Compound	Symmetry	Case	Method	Remark	Result
HCHO on Ru(0001) precovered with C10H14 (p-cymene) at 0.6 per nm²	-	1.59 nm² cell, cymene: p-cymene	optB88-vdW//rev-vdW-DF2	the same calculation in rev-vdW-DF2 missed its lab check on clean surfaces	adsorption energy (negative if bound) -1.44 eV
Ta$_2$AlC	P6$_3$/mmc	diffusion of interstitial vanadium	r2SCAN	not checked against measurements	migration barrier (within the (001) plane) 1.00 eV; upper bound on the migration barrier (in all three dimensions) 5.84 eV; solution energy at the highest saddle (against bulk V) 3.42 eV
C	Fd-3m	substitutional Al on the C site at the 90° Shockley partial dislocation, Burgers vector 1/6⟨112⟩, line along ⟨110⟩, glide plane (111), core structure: glide set, with the double-period reconstruction, one defect per 10.1 Å of line	HSE06 on r²SCAN geometries	the same calculation in r2SCAN missed its lab check in Si	binding energy to the dislocation (positive if they attract, Fermi level 0.01 eV above the valence band) 3.55 eV; binding energy to the dislocation (positive if they attract, Fermi level 4.81 eV above the valence band) 3.51 eV
MgO	Fm-3m	B on Mg's site next to a vacancy of O, charge +1, Cs symmetry, local vibrational mode: the 2nd highest of 2	RPBE at r²SCAN's lattice	its lab check passed, but had no case like this	harmonic wavenumber 914 cm-1
zinc-blende AlP	F-43m	Ca on Al's site	r2SCAN	-	unpaired electrons (charge +1) 0.0; unpaired electrons (charge 0) 1; unpaired electrons (charge -1) 0.0
initially clean Ag(111) after adsorption of 1.2 N atoms per nm²	-	removal of one surface atom as Ag(g), 0.86 nm² slab cell	rev-vdW-DF2//r²SCAN+rVV10	not checked against measurements; an upper bound	removal energy (at the easiest site found, with any ligands taken from the surface) 3.25 eV
dissociation of Al(N(CH$_3$)$_2$)(Me-amd)* into Al(Me-amd)* and N(CH$_3$)$_2$* on Al/Ru-terminated RuAl(110)	-	Me-amd: N,N'-dimethylacetamidinate	RPBE//rev-vdW-DF2	-	activation barrier from the adsorbed reactant 0.80 eV
regular O atom near the interface of Al2O3 on As-terminated In0.5Ga0.5As(001)	-	1.5 Å into the amorphous Al2O3 from interface 1, the upper As-terminated (001) face of In0.5Ga0.5As against Al2O3, total charge +1, reaction: H in a bond of the channel → H on the interface's O	HISS	one path at one site in one model; an end point may not be fully relaxed; more than one step, with one saddle converged; the path dips below its start; the reactants have a lower arrangement; not checked against measurements	forward barrier 0.51 eV
amorphous In-Ga-Zn oxide (In:Ga:Zn = 3:2:1)	-	O atom (bonded to 3 In; 3.49 Å from the defect) at interstitial H (charge -1; as a hydroxyl; nearest metals Ga at 2.4 Å, Ga at 2.5 Å, In at 2.6 Å, In at 2.9 Å and Ga at 3.3 Å)	r2SCAN	not checked against measurements; a learned potential made the glass; metals trap two of the electrons, and in HSE06 such forms are almost never as stable as charge +1; without the cell's charged background, about 0.2 eV higher per unit of positive charge; with the core hole its sign may differ	initial-state O 1s binding-energy shift (relative to its element's mean in the defect-free film) -0.19 eV; initial-state O 1s binding-energy shift (relative to the same atom without the defect) 0.03 eV
trivalent Ge center back-bonded to two Ge atoms and one O atom near the Ge(001)/GeO$_2$ interface	-	0.9 Å into the Ge from interface 1, total charge 0, reaction: Ge• + HF → Ge-F + H	r²SCAN+rVV10	one path at one site in one model; a route with other bond changes is lower; an end point may not be fully relaxed; the climb out of an intermediate well exceeds this barrier; more than one step, with one saddle converged; the path dips below its end; not checked against measurements	reverse barrier 0.15 eV
a regular Al-O bond near the interface of Al2O3 on Si(001)	-	1.8 Å into the amorphous Al2O3 from interface 1, the upper (001) face of Si against Al2O3, total charge 0, reaction: Al-O + H2O → Al-OH + H-O	r²SCAN+rVV10	one path at one site in one model; an end point may not be fully relaxed; more than one step, with one saddle converged; the path dips below its start; not checked against measurements	forward barrier 0.52 eV
the reaction TaCl5* → TaCl4* + Cl* on Al-terminated Al3Ta(110) precovered with 7.2 Cl per nm²	-	1.4 nm² cell	r²SCAN+rVV10//rev-vdW-DF2	the same calculation in rev-vdW-DF2 missed its lab check on clean surfaces' barriers; the surface itself rearranges; the layer rearranges into a lower form than its reference; the barrier may be far too high, as the path may not begin at the reactant's lowest pose; counts from the reactant's rearranged layer; may include a further rebuilding of the surface; DFT didn't follow the whole path	activation barrier from the adsorbed reactant 1.28 eV
rutile TiO2 with 1 Dy for Ti and 1 Ta for Ti in 16 formula units	-	lowest arrangement found, stress-free, space group Cm, the ideal rutile cell's axes a ≤ b	LDA	not checked against measurements; the rutile cell can't hold a distortion that may lower it; functionals disagree on how polar it is; undoped rutile TiO2 comes out much too soft; includes local shifts around the defects	mean polar displacement of Ti along a 0.001 Å; mean polar displacement of Ti along b 0.001 Å; mean polar displacement of Ti along c 0.013 Å
Ru segregant at the N-terminated Rh(111)/TiN(111) coincidence interface	-	areal solute density 1/1.00 nm⁻², commensurate 16:13 surface cells, θ = 13.9°, ε(TiN) = -0.4%, -0.4%	r2SCAN	not checked against measurements; an idealized interface, with no sites tried inside the TiN; the host has moments that may be an artifact	free-surface segregation energy from a substitutional site in bulk Rh (negative if bound) (solute on the TiN fracture surface) 0.84 eV
zinc-blende Ge$_{0.5}$Si$_{0.5}$	-	iridium-for-germanium substitution ($\mathrm{Ir_{Ge}}$), ordered cell, neutral defect with 1 unpaired spin	PBEsol	from a small supercell, whose images affect the defect strongly	on-site force constant of Ir (softest direction) 17.8 eV/Å²; on-site force constant of Ir (intermediate direction) 17.8 eV/Å²; on-site force constant of Ir (stiffest direction) 20.1 eV/Å²
amorphous indium gallium zinc oxide with an atomic ratio of In:Ga:Zn = 2:1:1	-	O atom (bonded to 1 In and 2 Ga; 3.15 Å from the defect) at an O vacancy with one H 3.4 Å away (charge -1; as H on metal; the missing O was bonded to 3 In and 1 Zn; the metals nearest to the vacant site are Ga at 1.6 Å, In at 1.7 Å, In at 2.4 Å, Zn at 3.0 Å and In at 3.6 Å)	HSE06 on r²SCAN geometries	such values missed their lab check; a learned potential made the glass; metals trap two of the electrons, and in HSE06 such forms are almost never as stable as charge +1; the sign means little, as η is near 1	quadrupole coupling C_Q of ¹⁷O -5.01 MHz
rutile TiO2	P42/mnm	Fe on Ti's site, charge -1, spin 5/2, about D2h symmetry, nucleus: Ti with 6 O at 1.92 to 2.00 Å, 2.96 Å from the atom with the most spin, mean of 2 alike	PBEsol on HSE06 geometries	-	net spin on the atom (in its Voronoi cell) 0.010 electrons
N-for-C substitution in the near-interface region of SiO$_2$ on polar-oriented 4H-SiC	-	site bound to 4 Si in 4H-SiC, 3.9 Å from interface 1, where its (0001) silicon face meets SiO$_2$	TASK	one site in one model; the same calculation in HSE06 missed its lab check	transition level above valence band of 4H-SiC (+1/-1) 2.88 eV
outward migration of N at the FM Ni(111) surface	-	weakest-bound of 2 N adatoms per supercell (4.2 atoms/nm²), from its preferred site 2.15 to 4.3 Å below the surface to its preferred subsurface site in the top 2.15 Å, others still adsorbed	RPBE + harmonic transition-state theory on rescaled rev-vdW-DF2 geometries and vibrations	not checked against measurements	log10 of the rate constant in s⁻¹ (200 °C) -3.6; log10 of the rate constant in s⁻¹ (300 °C) -0.7; log10 of the rate constant in s⁻¹ (400 °C) 1.3
adsorbate-free Ta(110)	-	reaction Ti(NMe2)3* → Ti(NMe2)2* + NMe2* (further dissociation; following Ti(NMe2)4 → Ti(NMe2)3* + NMe2*; the grafted Ti is bonded to three Ta of the surface), in-plane supercell area 1.23 nm²	RPBE//r²SCAN+rVV10	not checked against measurements; a structure isn't fully relaxed; the starting surface has a lower form	activation barrier 0.73 eV; reverse barrier 0.07 eV
Ge-doped BP (F-43m, 3.12% of P sites substituted, 1.3×10²¹ cm⁻³)	-	periodically repeated neutral dopants, lattice constants fixed at the undoped r2SCAN values, no SOC	r2SCAN	not checked against measurements	Fermi level below the valence band edge (undoped host with as many holes in jellium) 0.357 eV
dissociation of adsorbed BI$_3$ into adsorbed BI$_2$ and I on Mo(321)	-	-	harmonic transition-state theory on rev-vdW-DF2	this method missed its lab check on barriers; the saddle is mainly another motion than the bond's breaking; a reactant or product has no intact minimum; further bonds break past the saddle	log10 of the reaction probability per collision from the gas (300 °C) 0.0
pristine monoclinic ZrO$_2$(-111)	-	I atom (bonded to Hf, and to Zr of the surface; I-Hf 2.93 Å, I-surface Zr 3.20 Å) of intact adsorbed HfI4, surface coverage 0.75 nm⁻²	r²SCAN on r²SCAN+rVV10 geometries	-	Bader charge of I (ground state) -0.60 e; Bader charge of I (with the core hole, counting its charge) 0.07 e; adsorbate's gain of Bader electrons with the core hole (which overstates the charge transfer) 0.22
3C-SiC (F-43m) with Pb on 1.56% of the C sites (7.6×10²⁰ cm⁻³)	-	periodic array of neutral dopants, at the undoped r2SCAN lattice, no spin-orbit coupling	HSE06 on r²SCAN geometries	not checked against measurements	calculated mean energy of the lowest impurity band in the gap (above the valence band edge) 0.81 eV; calculated bottom of the lowest impurity band in the gap (above the valence band edge) 0.72 eV; calculated top of the lowest impurity band in the gap (above the valence band edge) 1.42 eV; filling of the lowest impurity band in the gap 100 %; share on Pb of the lowest impurity band in the gap 34 %; share on Pb's neighbors of the lowest impurity band in the gap 24 %
amorphous In-Ga-Zn oxide (In:Ga:Zn = 2:1:3)	-	O atom (bonded to 1 Ga and 2 Zn; 3.70 Å from the defect) at an O vacancy holding one H (charge -1; as H on metal; the missing O was bonded to 1 In, 1 Ga and 1 Zn; nearest metals Zn at 1.7 Å, Ga at 1.7 Å, In at 2.3 Å, In at 2.8 Å and Zn at 3.2 Å)	r2SCAN	such values missed their lab check; a learned potential made the glass; it may ionize in a larger cell; metals trap two of the electrons, and in HSE06 such forms are almost never as stable as charge +1	quadrupole coupling C_Q of ¹⁷O 5.06 MHz; field-gradient asymmetry η 0.61
amorphous Ga-Zn oxide (Ga:Zn = 2:1)	-	hydroxyl's O at interstitial H (charge +1)	LAK with a full core hole on r²SCAN geometries	such values missed their lab check; a learned potential made the glass; some sites include a lasting rearrangement of the glass	onset of the O K-edge absorption (where the cross-section reaches 0.25 Mb, with 1 eV broadening, calibrated to ZnO's measured peak, mean over the 8 sites where it's bonded to 1 Ga and 2 Zn) 534.14 eV; centroid of the O K-edge absorption (over 528 to 548 eV, with 1 eV broadening, calibrated to ZnO's measured peak, mean over 32 sites) 539.66 eV; centroid of the O K-edge absorption (over 528 to 548 eV, with 1 eV broadening, calibrated to ZnO's measured peak, lowest of 32 sites) 539.16 eV; centroid of the O K-edge absorption (over 528 to 548 eV, with 1 eV broadening, calibrated to ZnO's measured peak, highest of 32 sites) 540.17 eV; scatter (1σ) of the centroid of the O K-edge absorption (over 32 sites) 0.28 eV; centroid of the O K-edge absorption (over 528 to 548 eV, with 1 eV broadening, calibrated to ZnO's measured peak, mean over the 12 sites where it's bonded to 2 Ga) 539.78 eV
RuTi	Pm-3m	Pd on Ru's site	optB86b-vdW on r²SCAN geometries	not checked against measurements	solution energy (against bulk Pd and bulk Ru) 0.76 eV
Si_2Ge≡Ge• dangling bond with added F, near the SiO$_2$/relaxed Si$_{0.5}$Ge$_{0.5}$(001) interface	-	0.9 Å from interface 1 on the Si$_{0.5}$Ge$_{0.5}$ side	HSE06	one site in one model; one charge is only metastable; a lower structure may be missing; the passivant doesn't stay bonded at the defect; the defect moves or rebonds away from this site; this method missed its lab check	transition level above valence band of Si0.5Ge0.5 (0/-1) 1.55 eV; transition level above valence band of Si0.5Ge0.5 (0/-2) 1.36 eV; transition level above valence band of Si0.5Ge0.5 (-1/-2) 1.17 eV
a-Si$_3$N$_4$ surface at coverages of 4.3 nm⁻² for NH$_2$ and 4.3 nm⁻² for NH	-	etch step (*N)2(*NH)Si(NH2) + HF(g) → (*N)2(*NH)SiF + NH3(g) (HF replacing NH2), at the silicon atom originally bound to nitrogen at 1.71, 1.71, 1.81 and 1.85 Å, with the 1.71 Å bond being cleaved, 1.16 nm² slab model	transition-state theory on r²SCAN+rVV10	this method missed its lab check on barriers; a proton is already shared or passed in the adsorbed state; its edge-sharing tetrahedra may be unusually reactive; one patch of a glass that a learned potential made; one site of one small amorphous model; other bonds change too; the surface is metastable, as it has a lower form	log10 of the rate constant of crossing the barrier in s⁻¹ (from the adsorbed state, 25 °C) -5.5; log10 of the rate constant of crossing the barrier in s⁻¹ (from the adsorbed state, 250 °C) 2.4; log10 of the rate constant of crossing the barrier in s⁻¹ (from the adsorbed state, 600 °C) 6.6
p(2×1)-O/W(110) (0.5 ML, threefold hollow)	-	C atom (in C6H14N; bonded to H, N and 2 C; C-N 1.50 Å, C-C 1.53 to 1.54 Å) of the adsorbed product of the step SiH3(NiPr2) → SiH3* + NiPr2*, surface coverage 0.88 nm⁻²	PBEsol ΔSCF on r²SCAN+rVV10 geometries	its lab check passed, but had no case like this; the product may have lower forms	core-level C 1s binding energy (from the Fermi level, calibrated to one measured line) 285.22 eV
diamond-cubic Ge	-	carbon–carbon complex ($\mathrm{C_{Ge}}$–$\mathrm{C_{Ge}}$), overall spin moment 1 μB when the defect charge is -1, 0 μB when it is -2	DD-r²SCAN	the spin is unsure; the pair isn't bound at some charges	mass-weighted displacement ΔQ between the charge states (-1/-2) 1.44 amu^½ Å; largest displacement of an atom between the charge states (-1/-2) 0.16 Å
amorphous indium-zinc oxide (1:5 In:Zn)	-	O atom (neighbours Zn at 1.98 Å (which has 4 O), Zn at 1.98 Å (4 O), In at 2.18 Å (6 O), In at 2.18 Å (6 O)), pristine structure from quench run 3	r2SCAN	not checked against measurements; a learned potential made the glass	initial-state O 1s binding-energy shift (relative to its element's mean in the defect-free film) 0.09 eV